Cr5Rh [P4/mmm] by r²SCAN (remark: doubtful) → DOS within ~0.2 eV of E_F 0.694 states/eV per atom, spin polarization P close to the Fermi level 82.26 %, largest local magnetic moment (spin contribution) 2.726 Bohr magnetons
Ca₂TiRh₄As₃ [P4̄m2, tetragonal], P incorporated on the As sublattice (4-fold site), 1 out of 9 by PET-OMat-S (machine-learned potential) → substitution energy E_sub -0.36 eV
PtPd₆Au [P4/mmm, tetragonal], Ir incorporated on the Pt sublattice, 1 out of 4 by TM → DOS within ~0.4 eV of E_F 1.518 states/eV per atom
MnFe₂Al [I4/mmm, tetragonal], Ga incorporated on the Al sublattice, 1 out of 8 by PBEsol → lattice parameter along the a axis 3.960 Å, lattice parameter c 5.590 Å, mean dopant–neighbour distance over the 8 closest atoms 2.427 Å, volumetric strain based on volume per atom 0.069 %
Zr₃MoRu₂Si₃ [Cm, monoclinic], neutral missing Si atom (next to 1 Mo, 2 Ru and 6 Zr), relative to the pure elements, supercell of 27 atoms by PET-OMat-S (machine-learned potential) → E_form 3.57 eV
chalcopyrite CuBSe₂, Cr incorporated on the Cu sublattice, 1 out of 8 by r²SCAN → total magnetization of the cell 5.002 Bohr magnetons, largest local magnetic moment (spin contribution) 4.103 Bohr magnetons
Zr₄Ag [I4/m, tetragonal] by PBEsol → DOS within ~0.2 eV of E_F 1.078 states/eV per atom
BaRh₆Ge₄ [P6̄m2, hexagonal], neutral interstitial N, cell size N_atoms = 33 by rev-vdW-DF2 → DOS within ~0.4 eV of E_F 0.419 states/eV per atom
MnSnSe4, neutral Se vacancy (next to 1 Mn and 2 Sn) in a sheet, 36-atom cell, from the pure elements by HSE06 (remark: doubtful: it includes the strain energy of another functional's geometry) → E_form 0.47 eV
In₆TeS₂Se₃ [P3m1, trigonal] by r2SCAN+D3(BJ) → lattice parameter along the a axis 4.026 Å, lattice parameter c 25.13 Å
InGa₃AsSb₃(010) slab [Cm, monoclinic], 13.8 Å thick film by BEEF-vdW → workfunction 4.44 eV
Sn₅Ge₄Si₃ [P3m1, trigonal], Bi incorporated on the Si sublattice (next to 3 Ge and 1 Sn), 1 out of 9 by r2SCAN+rVV10 (remark: doubtful) → substitution energy E_sub 0.10 eV
ZrTiN [Pmmn], Hf substituting for Zr, 25% Hf by HSE06 → DOS within ~0.4 eV of E_F 0.498 states/eV per atom
In₃P₂As [P4̄m2, tetragonal] by HSE06 → calculated max. energy gap near E_F 0.994 eV, calculated E_LUMO − E_HOMO 0.994 eV
RhCo₂Al₄(112̄0) slab [R3̄m, rhombohedral], 10.2 Å thick film by PBEsol → workfunction 4.79 eV
Cu₄Ge₂Se₅S [P1, triclinic] by r²SCAN → atomic volume 21.0 Å^3/atom
Hf₂CoAu [P2₁/m, monoclinic] by PBEsol → atomic volume 17.3 Å^3/atom
PbSnSe₂ [P2/m, monoclinic], P incorporated on the Se sublattice (site 4 of 4), 1 out of 16 by HSE06 (remark: doubtful: it includes the strain energy of another functional's geometry) → substitution energy E_sub 1.17 eV
Rh₃Sn [Pm3̄m, cubic], Zn incorporated on the Sn sublattice, 11.1% Zn substitution by rMS-RPBEl → DOS within ~0.4 eV of E_F 1.010 states/eV per atom
CsAgSnCl₆ [P312, trigonal], neutral interstitial Xe, relative to the pure elements, supercell of 27 atoms by HSE06 → E_form 0.66 eV
Nb4Se3S5 [Cm] by rVV10 → atomic volume 21.0 Å^3/atom
Pd₂AuSn₄(101̄1) slab [R3̄m, rhombohedral], 7.5 Å thick film by PBEsol → DOS within ~0.2 eV of E_F 0.382 states/eV per atom
In₇GaAs₄Sb₄ [Pm, monoclinic], P incorporated on the As sublattice (site 4 of 4), 1 out of 8 by PET-OMat-S (machine-learned potential) → substitution energy E_sub 0.07 eV
Nb5Te4 [I4/m], Lu substituting for Nb (7-fold site), 1 in 15 by HSE06 (remark: doubtful: the cells may differ in a second way, such as a distortion that only some of them made, so their differences needn't come from the stated change) → DOS within ~0.4 eV of E_F 0.273 states/eV per atom
montroydite (HgO) [Pnma] by r2SCAN+D3(BJ) → median of the optical transition energies 5.707 eV
LiLuSTe [P3m1, trigonal] by PET-OMAD-S+D3(BJ) (machine-learned potential) → atomic volume 23.8 Å^3/atom
Hf₄PtSe₆Te₄ [P3m1, trigonal] by rVV10 → formation energy from the elements -0.92 eV/atom
SrNi₄P₂(100) slab [Cmmm, orthorhombic], 9.7 Å thick film by PBEsol → workfunction 4.09 eV
Cs₂Lu₂Bi₂S [I4/mmm, tetragonal], neutral missing Lu atom, cell size N_atoms = 35 by r2SCAN+SOC → DOS within ~0.4 eV of E_F 0.284 states/eV per atom
GdTaO₄ (gadolinium orthotantalate) [P2/c, monoclinic], Bi incorporated on the Ta sublattice, 1 out of 4 by PBEsol → lattice parameter along the a axis 5.184 Å, unit-cell parameter b 5.498 Å, lattice parameter c 5.373 Å, mean dopant–neighbour distance over the 6 closest atoms 2.127 Å, volumetric strain based on volume per atom 2.002 %
Y3Cu [P4/mmm] by PBEsol → atomic volume 25.7 Å^3/atom
EuRu₂As₂(101) slab [I4/mmm, tetragonal], 7.7 Å thick film by r²SCAN (remark: doubtful: it includes the strain energy of another functional's geometry) → surface formation energy 1.44 J/m²